DFT results

Interstitial Ag (Ag_i) in sapphire (aluminum oxide) (most stable geometry for each charge state) was studied in DD-r2SCAN (remark: the same atoms are lower as another defect; the supercell may bias an open shell's anisotropy; not checked against measurements), where its dΔE_f/dε for (001) in-plane biaxial strain (positive in tension), q = +3, ε_F = 0 at the VBM equals -119 meV/% and its formation energy change per unit tensile strain under [100] uniaxial stress, q = +3, E_F at the valence band maximum equals -42 meV/%. Within HSE06, the H–Sc complex (H_i–Sc_Hf) in monoclinic hafnia (most stable geometry for each charge state) (remark: the supercell may bias an open shell's anisotropy; not checked against measurements) is found to have a dΔE_f/dε for (001) in-plane biaxial strain (positive in tension), q = +1, ε_F = 0 at the VBM of -61 meV/% and a formation energy change per unit tensile strain under [100] uniaxial stress, q = +1, E_F at the valence band maximum of -17 meV/%.